Computed values

formula  symmetry  case  method  remark  calculated E_g [eV]  expt.
tetragonal HgCu4S5  I-4  -  LDA  -  0.00  -
monoclinic Y2Mn2Ga2Ge  C2/m  -  HSE06  -  0.00  -
Nb5Ni2  I4/mmm  at 16 GPa  HSE06  -  0.00  -
rhombohedral lead titanium oxide  R-3c  -  HSE06  -  2.69  -
monoclinic Na2CaHfTe4  P2/m  -  HLE16  -  0.62  -
GeH4  C2/c  at 2 GPa  PBE0  -  6.82  -
orthorhombic ordered Sr2Cu3Al0.5Ga0.5  Fmm2  keeping the Sr4Au6AlGa lattice  HISS  -  0.00  -
monoclinic AgCu4NiSn2  Pm  biaxial ε_∥ = +2%, (010) plane  r2SCAN  -  0.00  -
trigonal TiMoTaO6  P-31c  +3% [11-20] uniaxial strain  HSE06  -  1.67  -
monoclinic ordered Mg0.4Cd0.4Hg0.2Te  Cm  biaxial ε_∥ = +2%, (001) plane  TPSS  -  1.05  -
rhombohedral Sn2HfGeO6  R3  keeping the Sn2HfSiO6 lattice  rev-vdW-DF2  -  1.97  -
Mg2InBi5  I4/mmm  -  r2SCAN  doubtful: it relaxed to a cell whose proportions differ from the given one's by over 8%  0.00  -
monoclinic CuAg2NbS3Te  Cm  ordered Cm structure with 67% unlike-atom pairs  HSE06  -  2.24  -
trigonal GeBi4Se7  P-3m1  -  LDA  -  0.31  -
tetragonal LaNi2Si2N  P4/mmm  -  r2SCAN  -  0.00  -
trigonal magnesium orthosilicate  P-3m1  biaxial ε_∥ = -2.4%, (0001) plane  HSE06  -  6.90  unstrained Mg2SiO4 (forsterite, Pnma): band gap = 8.7 eV (300 K, normal-incidence specular reflectance)
trigonal Hf2ZrSiC4  P3m1  ordered P3m1 structure with 10% unlike-atom pairs  GW (G0W0@HSE06)  -  1.75  -
In4Ga2Te3Se3  P3m1  at 8 GPa  MN12-SX  -  0.64  -
tetragonal Bi2RuFeO6  P4/mmm  at 10 gigapascals  HSE06  -  0.00  -
tetragonal V2Pd3  I4/mmm  +3% axial strain along [110] at fixed cross-section  PBEsol  -  0.00  -
LaAuSe  P4/nmm  -  sX-LDA  doubtful: the gap is so narrow that the bands may be crossed or inverted  0.02  -
trigonal MgZrN2  P3m1  -  r2SCAN  -  2.64  -
rhombohedral AuTaBr6  R-3  at 2 gigapascals  r2SCAN  -  0.96  -
trigonal ordered In0.75Ga0.25P0.25As0.75  P3m1  biaxial ε_∥ = +1.5%, (0001) plane  r2SCAN  doubtful: the gap is so narrow that the bands may be crossed or inverted  0.12  -
tetragonal BaCu2SnGe  I4mm  -  r2SCAN+SOC  -  0.00  -
RuCo2NiGe2  P3m1  -  HSE06  -  0.00  -
TiSnPtS6  P3m1  -0.8% biaxial strain in the (0001) plane  ωB97X  -  5.25  -
Hf2Cu2GeSiAs2  P-4m2  -  mBEEF  -  0.00  -
tetragonal Sr2CaPBi  P4/mmm  -  r2SCAN+rVV10  -  0.26  -
FeRu2Ga  Fm-3m  at 6 GPa  LDA  -  0.00  -
orthorhombic V2IrRh  Cmmm  +1.8% shear deformation between [100] and [001]  r2SCAN+SOC  -  0.00  -
monoclinic C10H8I2N2Pt  C2/c  at 6 gigapascals  r2SCAN+D3(BJ)  -  1.46  -